Simulation summary

TlAs (P4/nmm, No. 129) / vdW-DF-cx (remark: doubtful) / density of states within about 0.2 eV of the Fermi energy 0.400 states/eV per atom
ScCuSi (P63/mmc, No. 194), +1.6% biaxial strain in the (0001) plane, other dimensions held / DFT (LDA) / density of states within about 0.2 eV of the Fermi energy 0.481 states/eV per atom / total energy per atom referenced to zero strain 8.268 meV per atom / mean in-plane stress σ_∥ (positive = tensile) 5.390 GPa
InAu2Sb (Pm, No. 6), -0.75% uniaxial strain along [010] / HSEsol+SOC (remark: doubtful: it relaxed to a cell whose proportions differ from the given one's by over 8%) / density of states within about 0.2 eV of the Fermi energy 0.324 states/eV per atom / average band velocity magnitude at E_F 10.11 10⁵ m/s / total energy per atom referenced to zero strain 0.156 meV per atom / uniaxial normal stress (compression negative) -0.280 GPa
Pt2NiCuAl2 (R3m, No. 160), +2.25% shear strain between [1-100] and [11-20] / DFT-r2SCAN / density of states within about 0.2 eV of the Fermi energy 0.467 states/eV per atom / total energy per atom referenced to zero strain 0.168 meV per atom / shearing stress (τ) 0.128 GPa
YAgGa2Al (I-4m2, No. 119) / PBEsol+SOC / density of states within about 0.2 eV of the Fermi energy 0.209 states/eV per atom
CuMgPtSb (F-43m, No. 216) / DFT-r2SCAN / density of states within about 0.2 eV of the Fermi energy 0.246 states/eV per atom / average band velocity magnitude at E_F 6.427 10⁵ m/s
Sn2Si2CGe3 (Amm2, No. 38), at 4 GPa / DFT (LDA) / density of states within about 0.2 eV of the Fermi energy 0.140 states/eV per atom
SnGe5C2 (R3m), +0.75% biaxial strain in the (0001) plane / DFT-r2SCAN / density of states within about 0.2 eV of the Fermi energy 0.059 states/eV per atom / total energy per atom referenced to zero strain 1.172 meV per atom / mean in-plane stress σ_∥ (positive = tensile) 1.319 GPa
Rh2GeSb (Pmc21, No. 26) / DFT-PBEsol / density of states within about 0.2 eV of the Fermi energy 0.180 states/eV per atom / arithmetic mean of the Voigt and Reuss shear moduli 75.10 GPa / Young's modulus (Voigt–Reuss–Hill average) 195.2 GPa / Poisson's ratio (Voigt–Reuss–Hill average) 0.299 / polycrystalline longitudinal sound velocity 5.135 km/s / isotropic aggregate V_S 2.748 km/s
ScIr2Ga (Fm-3m, No. 225) / DFT (LDA) / density of states within about 0.2 eV of the Fermi energy 0.098 states/eV per atom
CsCo2P2 (I4/mmm, No. 139), +0.8% uniaxial strain along [001] / DFT (LDA) / density of states within about 0.2 eV of the Fermi energy 0.515 states/eV per atom
HfZnAl2 (I4/mmm, No. 139), on the lattice of TaZnAl2 / PBEsol+SOC / density of states within about 0.2 eV of the Fermi energy 0.655 states/eV per atom / average band velocity magnitude at E_F 4.568 10⁵ m/s
ordered TaW0.5Mo0.5P2 (Pmm2, No. 25) / TM / density of states within about 0.2 eV of the Fermi energy 0.381 states/eV per atom
Ca2ZnSnN (P4/mmm, No. 123) / AM05 / density of states within about 0.2 eV of the Fermi energy 0.342 states/eV per atom
Hf3SSe2Te3 (P3m1, No. 156), -1.5% biaxial strain in the (0001) plane / rev-vdW-DF2 / density of states within about 0.2 eV of the Fermi energy 0.227 states/eV per atom
Zr2CoSi2 (C2/m), -0.8% uniaxial strain along [010] / DFT-r2SCAN / density of states within about 0.2 eV of the Fermi energy 0.670 states/eV per atom / total energy per atom referenced to zero strain 0.650 meV per atom / uniaxial normal stress (compression negative) -1.573 GPa
Zr2TiNiSi4 (Pm) / rMS-RPBEl / density of states within about 0.2 eV of the Fermi energy 0.463 states/eV per atom
La2PdSi3 (Pmm2, No. 25), +3% biaxial strain in the (001) plane, other dimensions held / DFT-r2SCAN / density of states within about 0.2 eV of the Fermi energy 0.404 states/eV per atom / total energy per atom referenced to zero strain 23.92 meV per atom / mean in-plane stress σ_∥ (positive = tensile) 5.393 GPa
ordered IrAl0.5Ga0.5 (Fm-3m, No. 225), on the lattice of Ir2ZnGa / HSEsol / density of states within about 0.2 eV of the Fermi energy 0.172 states/eV per atom / average band velocity magnitude at E_F 5.953 10⁵ m/s
Lu3GaAlN5 (I4mm, No. 107), on the lattice of Sc3GaAlN5 / r2SCAN+rVV10 / density of states within about 0.2 eV of the Fermi energy 0.015 states/eV per atom
CdSnAsSb (R3m, No. 160), +4.5% uniaxial strain along [0001] / DFT-HSE06 / density of states within about 0.2 eV of the Fermi energy 0.019 states/eV per atom / total energy per atom referenced to zero strain 11.61 meV per atom / uniaxial normal stress (compression negative) 2.395 GPa
Zr2ZnGa3 (R-3m, No. 166) / r2SCAN+SOC / density of states within about 0.2 eV of the Fermi energy 0.480 states/eV per atom
SrMgAg2In2 (P-3m1, No. 164), +1.5% shear strain between [1-100] and [0001] / HISS+SOC / density of states within about 0.2 eV of the Fermi energy 0.354 states/eV per atom / total energy per atom referenced to zero strain 0.303 meV per atom / shearing stress (τ) 0.254 GPa
SbGaN2 (R3m) / r2SCAN-L (remark: doubtful: it relaxed to a cell whose proportions differ from the given one's by over 8%) / density of states within about 0.2 eV of the Fermi energy 0.598 states/eV per atom
Ta2Au3 (P4/nmm) / DFT-r2SCAN / density of states within about 0.2 eV of the Fermi energy 0.638 states/eV per atom
Hf2VNbN4 (P3m1), on the lattice of Hf2TaNbN4 / DFT-HSE06 / density of states within about 0.2 eV of the Fermi energy 0.216 states/eV per atom
TaPt3 (P4/mmm, No. 123) / DFT (LDA) / density of states within about 0.2 eV of the Fermi energy 0.751 states/eV per atom / average band velocity magnitude at E_F 5.618 10⁵ m/s
V4InSiC2 (P-6m2, No. 187), on the lattice of V4InGaC2 / HSE03 / density of states within about 0.2 eV of the Fermi energy 0.476 states/eV per atom
TaWSe3Te (P3m1, No. 156), -1.5% biaxial strain in the (0001) plane / rSCAN / density of states within about 0.2 eV of the Fermi energy 0.568 states/eV per atom
PtIn2 (Fm-3m), +2.25% uniaxial strain along [110] / SCAN+rVV10 / density of states within about 0.2 eV of the Fermi energy 0.360 states/eV per atom / average band velocity magnitude at E_F 11.72 10⁵ m/s / total energy per atom referenced to zero strain 3.962 meV per atom / uniaxial normal stress (compression negative) 3.131 GPa
Ti2SiMoC4 (P3m1, No. 156) / DFT (LDA) / density of states within about 0.2 eV of the Fermi energy 0.288 states/eV per atom
NbMo2Si6 (C222, No. 21), +2% biaxial strain in the (001) plane, other dimensions held / r2SCAN+rVV10 / density of states within about 0.2 eV of the Fermi energy 0.272 states/eV per atom / total energy per atom referenced to zero strain 15.84 meV per atom / mean in-plane stress σ_∥ (positive = tensile) 8.780 GPa